DFT results

## InNbTeO5(TeO3) (space group No. 29), calculated at 600 K
r2SCAN results
lattice thermal conductivity: 1.2 W/(m K)
isotopically pure lattice thermal conductivity: 1.3 W/(m K)
lattice thermal conductivity in 100 nm grains: 1.2 W/(m K)
lattice thermal diffusivity: 0.43 mm²/s
isochoric heat capacity: 2.86 MJ/(m³ K)
heat capacity weighted anharmonic linewidth percent of frequency: 6.7

## Ag3SbS4 (space group No. 121)
r2SCAN results
electronic permittivity: 8.63
ionic permittivity: 2.71
refractive index: 2.94
birefringence: 0.042
reflectance below the gap: 0.242
electronic polarisability: 33.3 Å³ per formula unit

## inverse spinel Zn2SnO4 (space group No. 91), Zn 2p3/2 XPS peak
HSE06 results
binding energy from the valence band top: 1016.15 eV

## M-type LuTaO4, calculated at 300 K
r2SCAN results
lattice thermal conductivity (a): 6.8 W/(m K)
lattice thermal conductivity (b): 4.3 W/(m K)
lattice thermal conductivity (c): 6.6 W/(m K)